Calculated properties

crystal, case, functional, remark, result
amorphous In-Ga-Zn oxide (In:Ga:Zn = 3:2:1), "O atom (bonded to 2 In and 1 Ga at 1.81 to 2.15 Å) (the lower in coupling of 2 such), defect-free, quenched sample 1", r2SCAN with semicore states, such values missed their lab check; a learned potential made the glass, nuclear quadrupole coupling constant C_Q of ¹⁷O 4.11 MHz
amorphous form of InGaZnO4, "O atom (bonded to 3 Ga and 1 Zn; 3.26 Å from the defect) at an O vacancy (charge 0; the missing O was bonded to 2 In, 1 Ga and 1 Zn; nearest metals In at 2.0 Å, In at 2.1 Å, Ga at 2.4 Å, Zn at 2.4 Å and In at 3.2 Å)", HSE06 on r2SCAN geometries, such values missed their lab check; a learned potential made the glass, nuclear quadrupole coupling constant C_Q of ¹⁷O 3.52 MHz
amorphous In-Ga-Zn-O (In:Ga:Zn = 2:1:2), "O atom (bonded to 1 In, 1 Ga and 1 Zn; 3.71 Å from the defect) at an O vacancy (charge 0; the missing O was bonded to 3 In; nearest metals In at 1.8 Å, In at 1.9 Å, In at 2.5 Å, In at 3.2 Å and Zn at 3.5 Å)", LAK on r2SCAN geometries, such values missed their lab check; a learned potential made the glass, nuclear quadrupole coupling constant C_Q of ¹⁷O 3.57 MHz
amorphous In-Ga-Zn oxide (In:Ga:Zn = 1:3:6), "O atom (bonded to 4 Zn; 3.08 Å from the defect) at interstitial H (charge -1; as a hydroxyl; nearest metals Zn at 2.4 Å, Zn at 2.7 Å, In at 2.7 Å, In at 2.7 Å and In at 2.8 Å)", HSE06 on r2SCAN geometries, "such values missed their lab check; a learned potential made the glass; metals trap two of the electrons, and in HSE06 such forms are almost never as stable as charge +1; includes a lasting rearrangement of the glass", nuclear quadrupole coupling constant C_Q of ¹⁷O -1.55 MHz
amorphous In-Ga-Zn-O (In:Ga:Zn = 1:1:2), "O atom (bonded to 1 In, 1 Ga and 2 Zn; to 1 In, 1 Ga and 1 Zn without the defect; 3.31 Å from the defect) at an O vacancy (charge +2; the missing O was bonded to 2 Ga and 1 Zn; nearest metals Ga at 2.1 Å, Zn at 2.4 Å, Zn at 3.1 Å, Ga at 3.2 Å and Zn at 3.5 Å)", r2SCAN meta-GGA, such values missed their lab check; a learned potential made the glass, nuclear quadrupole coupling constant C_Q of ¹⁷O 4.08 MHz; asymmetry parameter of the nuclear quadrupole interaction 0.28
amorphous In-Ga-Zn-O (In:Ga:Zn = 4:2:3), "O atom (bonded to 2 In and 2 Zn; 2.97 Å from the defect) at an O vacancy (charge 0; the missing O was bonded to 2 In, 1 Ga and 1 Zn; nearest metals In at 1.7 Å, Zn at 1.9 Å, In at 2.5 Å, Ga at 2.6 Å and Zn at 3.5 Å)", LAK on r2SCAN geometries, such values missed their lab check; a learned potential made the glass; it may ionize in a larger cell, nuclear quadrupole coupling constant C_Q of ¹⁷O -2.24 MHz
amorphous indium zinc oxide with an atomic In:Zn ratio of 5:1, "O atom (bonded to 1 In and 3 Zn; 3.64 Å from the defect) at interstitial H (charge +1; as a hydroxyl; nearest metals Zn at 2.6 Å, In at 2.7 Å, Zn at 2.8 Å, In at 2.9 Å and In at 3.2 Å)", LAK on r2SCAN geometries, such values missed their lab check; a learned potential made the glass, nuclear quadrupole coupling constant C_Q of ¹⁷O -2.60 MHz
amorphous In-Ga-Zn oxide (In:Ga:Zn = 2:1:1), "O atom (bonded to 4 In at 2.14 to 2.21 Å), defect-free, quenched sample 5", LAK on r2SCAN geometries, such values missed their lab check; a learned potential made the glass, nuclear quadrupole coupling constant C_Q of ¹⁷O 1.63 MHz
amorphous form of Ga2O3, "O atom (bonded to 3 Ga at 1.85 to 2.15 Å), defect-free, quenched sample 2", LAK on r2SCAN geometries, such values missed their lab check; a learned potential made the glass, nuclear quadrupole coupling constant C_Q of ¹⁷O 6.15 MHz
amorphous In-Ga-Zn-O (In:Ga:Zn = 10:1:1), "O atom (bonded to 3 In at 2.10 to 2.11 Å), defect-free, quenched sample 3", HSE06 on r2SCAN geometries, such values missed their lab check; a learned potential made the glass, nuclear quadrupole coupling constant C_Q of ¹⁷O -4.99 MHz
amorphous In-Ga-Zn-O (In:Ga:Zn = 2:1:3), "O atom (bonded to 2 In and 1 Ga; 2.42 Å from the defect) at an O vacancy holding two H (charge +2; as one H on metal and a hydroxyl; the missing O was bonded to 1 In and 3 Zn; nearest metals Zn at 1.7 Å, Zn at 2.2 Å, Zn at 2.2 Å, In at 2.5 Å and Zn at 3.0 Å)", LAK on r2SCAN geometries, such values missed their lab check; a learned potential made the glass, nuclear quadrupole coupling constant C_Q of ¹⁷O 4.60 MHz
amorphous In-Ga-Zn-O (In:Ga:Zn = 2:2:1), "O atom (bonded to 1 In, 2 Ga and 1 Zn; 3.89 Å from the defect) at interstitial H (charge -1; as a hydroxyl; nearest metals Zn at 2.5 Å, In at 2.7 Å, In at 2.8 Å, Ga at 2.9 Å and Zn at 2.9 Å)", r2SCAN meta-GGA, "such values missed their lab check; a learned potential made the glass; it may ionize in a larger cell; metals trap two of the electrons, and in HSE06 such forms are almost never as stable as charge +1; includes a lasting rearrangement of the glass", nuclear quadrupole coupling constant C_Q of ¹⁷O -1.52 MHz; asymmetry parameter of the nuclear quadrupole interaction 0.34
amorphous In-Zn oxide (In:Zn = 1:3), "O atom (bonded to 4 Zn; 2.62 Å from the defect) at interstitial H (charge +1; as a hydroxyl; nearest metals Zn at 2.3 Å, Zn at 2.4 Å, Zn at 2.4 Å, Zn at 2.6 Å and Zn at 2.6 Å)", HSE06 on r2SCAN geometries, such values missed their lab check; a learned potential made the glass, nuclear quadrupole coupling constant C_Q of ¹⁷O 1.72 MHz
amorphous indium gallium oxide with an atomic In:Ga ratio of 1:1, "O atom (bonded to 2 In and 2 Ga; to 1 In and 2 Ga without the defect; 3.11 Å from the defect) at an O vacancy (charge +2; the missing O was bonded to 1 In and 3 Ga; nearest metals In at 2.0 Å, Ga at 2.3 Å, Ga at 2.5 Å, Ga at 2.6 Å and Ga at 2.9 Å)", r2SCAN meta-GGA, such values missed their lab check; a learned potential made the glass, nuclear quadrupole coupling constant C_Q of ¹⁷O -1.29 MHz; asymmetry parameter of the nuclear quadrupole interaction 0.45
amorphous In-Ga-Zn-O (In:Ga:Zn = 5:1:6), "O atom (bonded to 3 In and 1 Zn; 3.35 Å from the defect) at an O vacancy (charge 0; the missing O was bonded to 1 In and 3 Zn; nearest metals In at 1.5 Å, Zn at 1.5 Å, Zn at 2.4 Å, Zn at 2.9 Å and In at 3.5 Å)", LAK on r2SCAN geometries, "such values missed their lab check; a learned potential made the glass; it may ionize in a larger cell; the sign means little, as η is near 1", nuclear quadrupole coupling constant C_Q of ¹⁷O 1.62 MHz
amorphous In-Ga-Zn-O (In:Ga:Zn = 1:1:4), "O atom (bonded to 4 Zn; 3.19 Å from the defect) at an O vacancy (charge 0; the missing O was bonded to 4 Zn; nearest metals Zn at 1.5 Å, Zn at 1.8 Å, Zn at 1.9 Å, Zn at 2.8 Å and Zn at 3.3 Å)", LAK on r2SCAN geometries, such values missed their lab check; a learned potential made the glass, nuclear quadrupole coupling constant C_Q of ¹⁷O 3.53 MHz